Calculated properties

Formula; Symmetry; Functional; Result
Mg2 S1 Se1; R-3m; HSE06; computed min. direct gap 3.74 eV
Ir1 Ni1 O4; P2/c; r2SCAN; B_0 164 GPa